DFT results

We ran AM05 on tetragonal PdY2Zn in P4/mmm and found that its E_form is -0.6 eV/atom.

We ran DFT (r2SCAN) on monoclinic ordered Ta0.5Nb0.5N in Cm (P = 6 GPa) and found that its a-axis lattice constant is 13.21 Å, its cell parameter along the b axis is 3.130 Å, its cell length c is 5.405 Å, its theoretical density is 9.825 g/cc, its ⟨dNN⟩ is 1.960 Å and its shortest center-to-vertex distance in the N coordination polyhedron is 1.951 Å.

We ran hybrid DFT (HSE06) on orthorhombic RuSiTi in Pnma ((001) plane strained biaxially by -4.5%) and found that its computed band gap is 0.0 eV.

When monoclinic P5Sb in Cm ((001) plane strained biaxially by -1.5%) is calculated with rev-vdW-DF2, the computed band gap is 0.0 eV.